Calculated properties

compound & case & theory & remark & EB of occupied level 8 (numbered from the HOMO, degenerate levels grouped) [eV] & EB of occupied level 9 (numbered from the HOMO, degenerate levels grouped) [eV] & EB of occupied level 10 (numbered from the HOMO, degenerate levels grouped) [eV] & EB of occupied level 11 (numbered from the HOMO, degenerate levels grouped) [eV] & EB of occupied level 12 (numbered from the HOMO, degenerate levels grouped) [eV] & EB of occupied level 13 (numbered from the HOMO, degenerate levels grouped) [eV] \\
\hline
gaseous ZnMe(OEt) & name: ethoxo(methyl)zinc & G0W0@ωB97X-D3(BJ)//ωB97X-D3(BJ) & not checked against measurements & 14.0 & 15.0 & 15.8 & 17.0 & 17.1 & 17.2 \\
gaseous Te(iPr)Cl & name: chloro(isopropyl)tellurium & G0W0@ωB97X-D3(BJ)//ωB97X-D3(BJ) & not checked against measurements & 15.4 & 16.1 & 18.6 & 20.3 & 22.9 & 25.0 \\